Computed values

| Crystal | Space group | System | Functional | Remark | Result |
|---|---|---|---|---|---|
| SnSi2O6 | C2/c | - | DFT-r2SCAN | - | calculated bandgap 4.12 eV |
| BaMg₂Bi₂ intermetallic | #164 | - | r2SCAN+rVV10 | with a line 78% as strong at 208 cm⁻¹ | frequency of the most intense Raman mode above 50 cm⁻¹ 54 1/cm |
| Mn₄Co₃ intermetallic | #139 | double counting: fixed, bands: r2scan, kelvin: 600 | r2SCAN+DMFT at 600 K with a fixed double counting | - | relative resistivity variation (assumed scattering rate 1/τ → 0.1/τ) 3 %; DMFT power factor in the paramagnetic state at 600 K 0.4 μW/(cm K²); paramagnetic-state electron thermal conductivity at 600 K from dynamical mean-field theory 13.0 W m-1 K-1 |
| TiSn₂O₄ (titanium tin oxide) | #135 | - | Boltzmann equation in r2SCAN+U | - | relative contribution of phonon coherences to the lattice thermal conductivity at room temperature (BTE, r2SCAN+U) 11.67 %; average frequency-normalised phonon broadening at room temperature from r2SCAN+U Boltzmann transport calculations 3.93 % |
| ScMg3Rh4 | R-3m | (01-18) surface | DFT-r2SCAN | - | work function 4.20 eV |
| HoNi2B | P6422 | - | DFT-r2SCAN | - | r2SCAN plasma frequency 2.01 eV; electrical resistivity of a square nanowire 8 nm wide at room temperature (r2SCAN) 57.4 uOhm cm; phonon-limited electrical resistivity at 77 K from the Ziman formula 8.71 uOhm cm; Drude mean free time of electrons at room temperature from the r2SCAN functional 21.2 fs; r2SCAN relative temperature coefficient of the electron-phonon resistivity, d(ln ρ)/dT, at room temperature 0.386 % per K; ρ_max/ρ_min over crystal directions in r2SCAN 1.86 |
| HfCd | P4/nmm | - | the Boltzmann equation for a metal (r2SCAN, scaled by Ziman's formula, with PBEsol's spin-orbit correction) | - | phonon-limited electrical resistivity at 77 K from the Ziman formula 4.21 uOhm cm |
| Sr6YAl(BO3)6 | R-3 | - | DFT-r2SCAN | without LO-TO splitting | maximum zone-center phonon frequency (no LO-TO splitting) 1338 1/cm |